Simulation summary

compound; space group; case; functional; result
cubic NaBaZnBi; F-43m, No. 216; in the NaBaHgBi lattice; AM05; theoretical band gap 0.6 eV
orthorhombic Ta6MoW4Ir; Imm2, No. 44; -; mBEEF; density of states within about 0.4 eV of the Fermi level 0.495 states/eV per atom
SbSe2; C2/m; +2% biaxial strain in the (001) plane, other dimensions held; r2SCAN+D3(BJ); "hole mass (harmonic mean over directions) 0.243 m_e; energy relative to the unstrained cell 7.064 meV/atom; mean in-plane stress, positive in tension 1.982 GPa"
KRuO3; R-3; +3% biaxial strain in the (0001) plane; r²SCAN; mean in-plane stress, positive in tension 8.165 GPa